First-principles data

a-InGaZnO4 at a low density of 5.53 g/cm³, O atom (bonded to 2 In and 2 Ga at 1.83 to 2.46 Å), defect-free, quenched sample 2 | r²SCAN (remark: such values missed their lab check; a learned potential made the glass) | ¹⁷O quadrupolar coupling constant C_Q: 3.57 MHz | η (EFG): 0.63